First-principles data

orthorhombic ordered Zr2.5Ti0.5O4 (No. 65) was studied in DFT (r2SCAN), where its average distance between Zr and its 6 nearest neighbours equals 2.209 Å.